crystal; symmetry; system; theory; EA [eV]
silicon; -; (111) facet, H-terminated 6.3 Å slab; r²SCAN; 3.43
1T-HfS2; P-3m1; sheet, 5 layers; r2SCAN+rVV10; 5.24